Simulation summary

## Ni2S3 [R-3], on the lattice of Ni2Se3
hybrid DFT (HSE06) results
theoretical band gap: 0.0 eV

## orthorhombic VSr3N3 [Cmcm, orthorhombic]
PET-OMat-S (machine-learned potential) results
energy of formation: -1.0 eV/atom

## tetragonal Pt5Sc4Y [P4/mmm, tetragonal]
DFT-PBEsol results
remark: doubtful
density of states within about 0.2 eV of the Fermi level: 0.513 states/eV per atom

## Li2ZnGeS4 [Ama2]
BEEF-vdW results
remark: doubtful: it includes the strain energy of another functional's geometry
energy of formation: -1.0 eV/atom

## hexagonal Ga2RhHf6 [P-62m, hexagonal], lattice fixed to that of Hf6RhSn2
mTASK results
density of states within about 0.2 eV of the Fermi level: 0.831 states/eV per atom

## triclinic PbCdCs2O4 [P-1, triclinic]
DFT-PBEsol results
energy relative to the P2/m order: -6.195 meV/atom

## Sr4Zr3O10 [I4/mmm], +1% uniaxial strain along [100]
SCAN results
theoretical smallest direct gap: 3.998 eV

## cubic NbMnSr2O6 [Fm-3m, cubic], I4/mmm starting geometry
hybrid DFT (HSE06) results
net moment: 0.4 μB/atom